DFT results

Task: estimate the hybrid DFT (HSE06) result for a (0 1 0) slab of Mg₆S₅Se [C2/m] (16.6 Å slab).
Answer: computed electronic band gap 2.64 eV

Task: estimate the hybrid DFT (HSE06) result for the (11-20) surface of YSc2N [R-3m] (4.9 Å film).
Answer: computed electronic band gap 0.00 eV

Q: What does DFT (LDA) give for Ga2Al2S2Te3Se [P1]?
A: The computed electronic band gap is 1.76 eV.

Task: estimate the hybrid DFT (HSE06) result for a film, in (110) orientation, of SrCa₄Mg (about 8 Å thick, orientation given in the ordered crystal's axes, with cadmium in place of the outermost calcium).
Answer: computed electronic band gap 0.00 eV